Computed values

formula & system & method & remark & QCC C_Q for Zn-67 [MHz] \\
\hline
amorphous GaZnO_x (Ga/Zn = 1/5) & Zn atom (bonded to 3 O; to 5 O without the defect; 3.62 Å from the defect) at an O vacancy (charge +2; the missing O was bonded to 2 Ga and 1 Zn; nearest metals Zn at 2.3 Å, Ga at 2.9 Å, Ga at 2.9 Å, Zn at 3.0 Å and Zn at 3.2 Å) & HSE06 on r2SCAN geometries & such values missed their lab check; a learned potential made the glass; includes a lasting rearrangement of the glass; the sign means little, as η is near 1 & -50.6 \\